Calculated properties

We ran GAM on Co4Pt4Ni [I4/mmm] and found that its volume is 13.4 Å³ per atom.

When a neutral v_I center (site 2 of 2) in I [P2/c] (32-atom supercell, elemental reference states) is calculated with PBEsol+D3 (remark: doubtful: it includes the strain energy of another functional's geometry), the formation energy is 1.42 eV.

When CdCN₂ [R3̄m] is calculated with sX-LDA, the theoretical minimum direct band gap is 3.112 eV.

When a neutral Sn_Pd center in intermetallic PdCuSn₂ [P3̄m1] (36-atom supercell, elemental reference states) is calculated with DFT (PBEsol) (remark: doubtful), the formation energy is 1.81 eV.

When a W_Bi center in barium bismuth oxide BaBi₂O₆ [Fddd] (sublattice concentration 1/8) is calculated with PET-OMAD-S (machine-learned potential), the substitution energy E_sub is -5.69 eV.

When the molybdenum phosphide MoP₂ [P2₁] is calculated with DFT (PBEsol), the volume is 14.4 Å³ per atom.

When Cd₂HgS₂Se [Imm2] is calculated with mBEEF (remark: doubtful: it includes the strain energy of another functional's geometry), the ΔH_f is -0.55 eV atom⁻¹.

We ran r²SCAN+SOC on In₂Al₂N₃P [Pm] and found that its near-Fermi-level density of states (DOS, window half-width ≈ 0.4 eV) is 0.042 states/eV per atom.

When intermetallic TiMn₂Al [Fm3̄m] is calculated with TM (remark: doubtful), the magnetization M is 0.75 μ_B/atom.

When Hf₄CN₃(101̄0) [P3̄m1] (8.2 Å slab) is calculated with DFT (r2SCAN), the nearest-neighbor distance averaged over all atoms is 2.210 angstrom, the extent of the slab's atomic coordinates along the surface normal is 6.981 angstrom and the smallest interatomic separation is 2.163 angstrom.

We ran DFT (r2SCAN) on a neutral Zr interstitial in Sc2ZrGaN [P4/mmm] (30-atom cell) and found that its near-Fermi-level density of states (DOS, window half-width ≈ 0.4 eV) is 0.506 states/eV per atom.

We ran DFT (r2SCAN) on K2NiF4-type Ca₂SiO₄(001) [I4/mmm] (17.4 Å slab) and found that its conduction band minimum below the vacuum level is 0.59 eV.